According to MS0, Sr₂Zn₂BiSbF₂ (P4mm) has a calculated energy gap of 0.00 eV.

At the DD-PBE0 level, BaSrSbCl (R3m) shows a calculated energy gap of 1.72 eV.

According to GW (G0W0 from r2SCAN), Pt₂Ge₂TeS (P2₁) has a calculated energy gap of 0.80 eV.

At the HSE06 level, Ta₅Rh (P4/mmm) (-1% biaxial strain in the (001) plane) shows a calculated energy gap of 0.00 eV.